First-principles data

When antipolar o-Hf<sub>0.5</sub>Zr<sub>0.5</sub>O<sub>2</sub> (Pbca) with 12.5% of cation sites occupied by La and 6.25% by W (zero stress, one Hf<sub>13</sub>Zr<sub>13</sub>La<sub>4</sub>W<sub>2</sub>O<sub>64</sub> special quasirandom structure (SQS)) is calculated with r2SCAN+rVV10, the ECN of La is 6.9, the mean bond distance of La to its bonded neighbours is 2.384 Å, the ECN of Hf is 6.6, the mean bond distance of Hf to its bonded neighbours is 2.139 Å, the ECN of Zr is 6.6 and the mean bond distance of Zr to its bonded neighbours is 2.150 Å.

We ran r2SCAN+rVV10 on HfO<sub>2</sub>:La (Pca2₁, La on 6.25% of cation sites, 1.56% of O sites vacant for charge balance), dopants filling adjacent (010) cation planes in turn (no external stress, supercell composition Hf<sub>30</sub>La<sub>2</sub>O<sub>63</sub>) and found that its ECN of La is 6.8, its mean bond distance of La to its bonded neighbours is 2.400 Å, its ECN of Hf is 6.6, its mean bond distance of Hf to its bonded neighbours is 2.129 Å, its ECN of O is 3.3 and its mean bond distance of O to its bonded neighbours is 2.134 Å.